Calculated properties

Zr3VN4 (R-3m) by PBEsol => average DOS within approximately ±0.4 eV of the Fermi level 0.503 states/eV per atom
Hf<sub>4</sub>AlC<sub>3</sub> (P6<sub>3</sub>/mmc, No. 194), neutral point defect Hf<sub>i</sub>, 48-atom supercell by r2SCAN => largest atomic shift in the host crystal 2.604 Å
CdZn<sub>7</sub>Se<sub>2</sub>Te<sub>6</sub> (Pmm2, No. 25), neutral point defect V<sub>Zn</sub> (site 4 of 5), 32-atom supercell, referenced to the pure elements by HSE06 (remark: doubtful: it includes the strain energy of another functional's geometry) => ΔE<sub>f</sub> 3.45 eV
Ba<sub>3</sub>Ga<sub>4</sub>Si<sub>2</sub> (C2/m, No. 12) by PBEsol => formation enthalpy -0.51 eV/atom